Calculated properties

the ilmenite NiTiO3 (0001) surface (13.6 Å film) was studied in DFT-PBEsol (remark: not the ground state), where its work function equals 6.72 eV.
Within r²SCAN+D3(BJ)-ATM, the (010) surface of Nb2AsP (space group Pc) (4.8 Å film) is found to have a work function of 4.72 eV.
the AuCu3-type YIn3 (111) surface (space group Pm-3m, No. 221) (7.9 Å film) was studied in DFT-r2SCAN, where its work function equals 3.94 eV.
the ordered Zr0.5Ti0.5Si (100) surface (space group Pmn2_1, No. 31) (7.5 Å film) was studied in DFT-PBE, where its work function equals 3.72 eV.